Simulation summary

## monoclinic As2 Ca1 F20 Xe4 (space group P21, monoclinic)
r2SCAN+rVV10 results
mean Bader basin volume (Ca): 11.2 Å³
mean Bader basin volume (As): 5.0 Å³
mean Bader basin volume (Xe): 31.8 Å³
mean Bader basin volume (F): 15.0 Å³